Calculated properties

Within LAK on r2SCAN geometries, an O atom (bonded to 2 Ga and 1 Zn at 1.87 to 1.96 Å) in low-density amorphous structure of InGaZnO4 at 5.24 grams per cubic centimetre (defect-free, quenched sample 2) (remark: such values missed their lab check; a learned potential made the glass) is found to have an oxygen-17 quadrupolar coupling C_Q of 4.31 MHz.